First-principles data

With rev-vdW-DF2, we obtain for AlH(Me-amd) adsorbed on Al/Cu-terminated θ-CuAl2(101) (Me-amd: N,N'-dimethylacetamidinate) a C–C bond length in the adsorbate of 1.49 Å and an intramolecular Al–H bond length of the adsorbed species of 1.59 Å. With rev-vdW-DF2, we obtain for CH3CH(CH3)CH3 adsorbed on Al-terminated NiAl(100) a C–C bond length in the adsorbate of 1.52 Å. Calculations on C6H6 adsorbed on Mo(321) precovered with 16.2 O per nm² (1.11 nm² cell) with rev-vdW-DF2 yield a C–C bond length in the adsorbate of 1.40 Å. With rev-vdW-DF2, we obtain for CH$_{3}$CH(CH$_{3}$)OH adsorbed on the (0001) surface of ruthenium precovered with 2.9 tmm per nm² (1.02 nm² cell, tmm: trimethylenemethane) a C–C bond length in the adsorbate of 1.52 Å and an intramolecular C–O bond length of the adsorbed species of 1.44 Å.